Formula  Symmetry  Theory  Permittivity at 633 nm (ε1)  Permittivity at 633 nm (ε2)
ScMgAg2  P4/mmm, tetragonal  DFT-r2SCAN  -0.67  12
Sr3CaCu  Pm-3m  DFT-r2SCAN  -9.5  5.6
Ti2V2Co  I4/mmm  DFT-r2SCAN  -0.98  28
WRh2Zn  P4/mmm  DFT-r2SCAN  -0.99  27